Within DFT-HSE06, a regular Si atom (as a self-trapping site) near the interface of monoclinic HfO2(001) on amorphous SiO2 (0.6 Å into the amorphous SiO2 from interface 1, at a site bonded to 4 O) (remark: one site in one model; a metastable level; the carrier is trapped on other atoms nearby; this method missed its lab check; includes rebonding) is found to have an ε_vert(+1→0) − E_VBM(monoclinic HfO2) of 2.91 eV, an ionic relaxation energy in charge state 0 after a vertical transition from charge state +1 of 1.94 eV and a configuration coordinate displacement ΔQ for the +1/0 transition of 5.2 amu^½ Å.